Task: estimate the mTASK result for hexagonal molybdenum trioxide (MoO3) (space group #173).
Answer: electron effective mass 0.99 electron masses

Q: What does DFT-PBEsol give for tetragonal Co4Pd4PtRu4 (space group #87)?
A: The density is 12.36 g/cm³, the mean distance to the nearest neighbour is 2.559 Å, the lattice constant a is 9.518 Å, the lattice constant c is 3.740 Å and the mean distance from the Ru site to its 12 nearest neighbours is 2.625 Å.

Q: What does EAM (force field) give for Au5Pt (space group P-62m)?
A: The bulk modulus is 167 GPa.

Q: What does DFT-r2SCAN give for tetragonal Mn3Pt5 (space group #123) (remark: not the ground state)?
A: The transverse speed of sound in a polycrystal is 2.147 km/s and the elastic Debye temperature is 290.6 K.

Task: estimate the DFT-PBEsol result for a two-dimensional structure of cadmium bromide (CdBr2).
Answer: electron affinity 3.85 eV

Q: What does PBEsol+SOC give for monoclinic Cu2NiO2 (space group #15) (↑↑↓↓ spin order)?
A: The magnetic moment is 0.00 μB per atom.

Task: estimate the PET-OMat-S (machine-learned potential) result for LaPd4Al (space group Cmmm).
Answer: volume 18.5 Å³ per atom

Q: What does PET-OMat-S (machine-learned potential) give for tetragonal Cu2InGaTe4 (space group #121)?
A: The lowest optical phonon at the zone centre (negative if imaginary) is 46.38 cm⁻¹.

Q: What does DFT-PBEsol give for orthorhombic ordered PbS0.2Te0.8 (space group #44) (remark: doubtful)?
A: The hole mass (harmonic mean over directions) is 0.124 m_e.

Q: What does DFT-r2SCAN give for Sr2NiTaO6 (space group Fm-3m)?
A: The density of states within about 0.2 eV of the Fermi level is 0.135 states/eV per atom, the spin polarisation near the Fermi level is 100 % and the largest spin moment on one atom is 1.027 μB.

Q: What does CHGNet 0.3.0 (machine-learned potential) give for orthorhombic CoCu5Pd3 (space group #44) (at p = 20 GPa)?
A: The volume is 11.8 Å³ per atom.

Q: What does DFT (LDA) give for cubic Cs2InCrCl6 (space group #225) (remark: not the ground state)?
A: The electron effective mass is 0.45 electron masses.

Task: estimate the AM05 result for MnFe2Pt2Pd (space group P4/mmm).
Answer: magnetic moment 1.75 μB per atom

Task: estimate the DFT (LDA) result for Cu2MnAlO4 (space group P-3m1) (remark: doubtful: it includes the strain energy of another functional's geometry).
Answer: formation energy -1.87 eV per atom

Task: estimate the DFT-PBEsol result for Hf3SSe3Te2 (space group Cm) (+1.6% biaxial strain in the (100) plane).
Answer: density of states within about 0.2 eV of the Fermi level 0.070 states/eV per atom

Q: What does mBEEF give for monoclinic Ti2AsPSe8 (space group #12) ((001) biaxial strain, ε = -1.2%)?
A: The density of states within about 0.4 eV of the Fermi level is 0.329 states/eV per atom.